- Bi2O2(SO4) (space group C2/c): HSE06 calculated direct gap Eg^dir 4.48 eV, mass per unit volume 7.59 g/cm³, decomposition energy (negative if stable) -21 meV atom⁻¹